First-principles data

Formula  Case  Method  Remark  Energy change of reaction from isolated reactants to adsorbed products [eV]  Overall reaction energy, separated reactants to separated products [eV]  Product desorption energy [eV]
a-SiO₂ slab with 4.1 surface OH per nm²  reaction O-H* + Cu(hfac)2 → O-Cu(hfac)* + Hhfac (Cu(hfac)2 = bis(hexafluoroacetylacetonato)copper), 2.90 nm² supercell  rev-vdW-DF2//r2SCAN+rVV10  not checked against measurements; one patch of a glass that a learned potential made; the slab has a lower form  -0.17  0.22  0.39